At the r²SCAN+rVV10 level, the Wulff shape of monoclinic (P21/c) ZrO2 (bare, built from the faces (-101), (-111), (001), (010), (011), (100), (101), (110), (111)) (remark: not checked against measurements) shows an area share of the (-111) faces of 45 %, an area share of the (111) faces of 32 %, an area share of the (001) faces of 7 %, an area share of the (100) faces of 3 %, an area share of the (010) faces of 8 % and an area share of the (-101) faces of 2 %.